First-principles data

r²SCAN+rVV10 gives polar orthorhombic (Pca21) Hf0.5Zr0.5O2 with Ti on 6.25% of the cation sites ((001) film at -3% biaxial strain, one quasi-random Hf15Zr15Ti2O64 cell, uniform polarization reversal through the tetragonal structure) a volume per cation site (at the transition state) of 31.86 Å³ and a theoretical band gap (at the transition state) of 3.46 eV.
r²SCAN+rVV10 predicts that wz-AlN:Ca,Ta with 25% Ca and 12.5% Ta as percentages of all cation sites (no applied stress, one SQS realization with cell contents Al₃₀Ca₁₂Ta₆N₄₈) has a volume per cation site of 24.62 Å³, a c/a ratio of 1.560 and a mean internal parameter u of 0.3917.